Computed values

At the DFT (LDA) level, In₈SeS₅ (P2/m) shows a theoretical density of 5.660 g/cm3, an average distance from each atom to its closest neighbor of 2.590 Å, a lattice parameter a of 11.96 Å, a b lattice parameter of 3.908 Å, a lattice constant c of 14.53 Å and a conventional-cell β of 90.11 degrees.

According to rev-vdW-DF2, a two-dimensional crystal of Sb₃GaSeS₃Te₂ (Cm) (1L) (remark: doubtful) has an electron affinity (EA) of 5.40 eV.

At the DFT (PBEsol) level, a zinc atom occupying a germanium lattice site (ZnGe) in W₂GeSi₃ (P2/m) (on 1 of 4 sublattice sites) shows a density of states N(E) averaged over approximately E_F ± 0.4 eV of 0.251 states/eV per atom.

According to DFT (PBEsol), a (110)-oriented slab of titanium tin sulfide TiSnS₄ (~8 Å thick, indexed on the ordered crystal's axes, outermost S replaced by Se) has an electron affinity (EA) of 5.52 eV.

According to WC, the (112̄0) facet of Co-Ag compound CoAg (R3̄m) (t_film = 8.1 Å) has an electron work function of 3.95 eV.

At the DFT (r2SCAN) level, a neutral Al vacancy in wurtzite AlP (P63mc) (36-atom cell) (remark: doubtful: the moment doesn't fit the electron count, so bands are partly filled on this k-mesh) shows a net spin magnetic moment per cell of 1.222 Bohr magnetons and a maximum local spin moment of 0.342 Bohr magnetons.

According to PBE+D3(BJ), GaAsP2 (Cm) has a lattice parameter a of 13.88 Å, a b lattice parameter of 3.734 Å, a lattice constant c of 8.847 Å, a theoretical density of 4.507 g/cm3, an average distance from each atom to its closest neighbor of 2.359 Å and a conventional-cell β of 95.21 degrees.

At the DFT (PBEsol) level, a (112̄0)-oriented InGaPAs surface (R3m) (t_film = 4.1 Å) shows an ionisation energy of 5.37 eV.

At the GLLB-SC level, Zn₂SnSiN₄ (Pc) shows an effective mass of electrons of 0.22 m₀.

At the r2SCAN+rVV10 level, a two-dimensional crystal of brucite-type H₂FeO₂ (1L) shows a cleavage energy E_cl of 0.69 J/m2.

At the PBE+D3(BJ) level, a two-dimensional crystal of yttrium(III) selenide (R3̄m) (2 ML) shows an average distance from each atom to its closest neighbor of 2.789 Å, a thickness t measured between outermost atomic centres of 15.97 Å and a mean interlayer distance of 9.488 Å.

According to AM05, a neutral Li interstitial in CaIn2As2 (P63/mmc) (30-atom cell) (remark: doubtful) has a net spin magnetic moment per cell of 0.007 Bohr magnetons and a maximum local spin moment of 0.000 Bohr magnetons.

According to DFT (r2SCAN), a chlorine atom occupying an oxygen lattice site (ClO) (next to 4 Ti) in Hf₃Ti₃N₄O₆ (Amm2) (doped with 16.7% chlorine) has a lattice parameter a of 11.11 Å, a b lattice parameter of 3.901 Å, a lattice constant c of 10.45 Å, an average nearest-neighbor distance at the 4-coordinate dopant site of 2.568 Å and a relative variation of the volume per atom of 11.25 %.

According to DFT (PBEsol), the (112̄0) facet of Rh-Cu compound RhCu (P6̄m2) (t_film = 5.3 Å) has a density of states N(E) averaged over approximately E_F ± 0.2 eV of 1.459 states/eV per atom.

At the DFT (r2SCAN) level, the sodium manganese oxide Na₁₄Mn₂O₉ (P3̄) (remark: doubtful: it includes the strain energy of another functional's geometry) shows a formation energy from the elements of -1.53 eV/atom.

At the DFT (PBE) level, Nb substituting for Zr (site 2 of 2) in HfZr3O8 (Pmm2) (1 in 12) shows a lattice parameter a of 3.616 Å, a b lattice parameter of 7.228 Å, a lattice constant c of 5.273 Å, an average nearest-neighbor distance at the 4-coordinate dopant site of 2.004 Å and a relative variation of the volume per atom of -0.206 %.

According to DFT (PBEsol), a (100)-oriented rutile germania surface (P4₂/mnm) (t_film = 11.1 Å) has an ionisation energy of 8.35 eV.

According to HSE06@PBE, a neutral selenium-site vacancy (VSe) (site 2 of 3) in In₄Se₃S (P3m1) (periodic cell with 32 atoms) has a computed widest band gap in the vicinity of the Fermi level of 0.837 eV and a computed gap between the highest occupied and lowest unoccupied levels of 0.837 eV.

At the DFT (PBE) level, the (001) surface of Si (Ia-3) (10.0 Å film, hydrogen-capped) shows a nucleus-to-nucleus film thickness excluding hydrogen atoms of 7.817 Å and a d_min (non-H atoms only) of 2.321 Å.

At the SevenNet-0 (machine-learned potential) level, the indium gallium nitride InGaN₂ (Pmc2₁) shows a V/N of 13.8 Å³/atom.

According to DFT (PBE), a (110)-oriented alpha′-CoFe surface (t_film = 5.9 Å) has a density of states N(E) averaged over approximately E_F ± 0.2 eV of 0.757 states/eV per atom, an electron spin polarization in an energy window around E_F of -53.67 % and a maximum local spin moment of 2.812 Bohr magnetons.

At the PET-OMat-S (machine-learned potential) level, In₂GaAlSeS₅ (P1) shows a v_t (polycrystal) of 2.380 km s⁻¹ and a Θ_D (elastic) of 288.4 K.

According to DFT (PBEsol), Sc2AlInN4 (Pmm2) has a direction-averaged optical dielectric constant of 8.540 and a static refractive index n(0) averaged over directions of 2.922.

At the HSE06@PBE level, a (100)-oriented slab of gallium aluminum arsenide GaAl₂As₃ (roughly 8 Å in thickness, corresponding to a {110} face of the cubic parent) shows a computed min. direct gap of 2.213 eV.

According to DFT (r2SCAN), Ge₃Si₃N₈ (Imm2) has a lattice parameter a of 5.627 Å, a b lattice parameter of 5.651 Å and a lattice constant c of 7.976 Å.

At the DFT (PBE) level, the (112̄0) facet of cadmium zinc sulfide CdZn₄S₅ (R3m) (t_film = 5.8 Å) shows an electron affinity (EA) of 3.16 eV.

At the DFT (PBE) level, the (110) facet of lanthanum nickel silicide LaNiSi (I4₁md) (t_film = 7.3 Å) shows an electron work function of 3.38 eV.

At the HSE06@PBE level, a (010)-oriented silica surface (Pna2₁) (t_film = 10.6 Å) shows an ionisation energy of 9.39 eV. In experiments on SiO2 (amorphous), the ionisation energy is 9.4 eV.

According to PET-OMAD-S+D3(BJ) (machine-learned potential), a two-dimensional crystal of MoSeTe (P6₃mc) (5 ML) has a cleavage energy E_cl of 1.06 J/m2.

According to PBE+D3(BJ), WMo₃SeTe₇ (Pm) has a formation energy from the elements of -0.24 eV/atom.

At the DFT (r2SCAN) level, B₂NP (R3m) shows a formation energy from the elements of -0.34 eV/atom.

At the DFT (r2SCAN) level, the (112̄0) facet of zinc aluminum carbide ZnAl₃C₃ (R3m) (t_film = 8.4 Å) (remark: doubtful: it includes the strain energy of another functional's geometry) shows an E_surf of 1.93 J/m2.